1. tetragonal Rb3NbSe4 (P-42_1c, tetragonal): DFT (PBE) formation energy -1.1 eV/atom